Simulation summary

PET-OMAD-S (machine-learned potential) gives CaLa (No. 123) (remark: doubtful: the cell and its end members may not have kept one structure) an energy of mixing from Ca and La in the Fm-3m structure of 94.33 meV/atom.